Computed values

We ran r2SCAN+rVV10 on a nonpolar o-phase (Pbcn) ZrO2 (111) film with 3 layers of metal ions and vacuum on both sides (hkl relative to a 5.0 Å × 5.6 Å × 5.2 Å cell, unpassivated) (remark: not checked against measurements; the Pbcn crystal isn't quite a minimum; it may have no barrier to the lower form; only metastable) and found that its E_surf (mean of both faces) is 1.67 J/m², its relative energy ΔE referenced to monoclinic P21/c bulk is 979.9 meV per cation, its ΔE above the lowest-energy configuration found for the same film is 159 meV per cation and its unsigned vacuum potential jump ΔV_vac between opposite faces is 0.45 eV.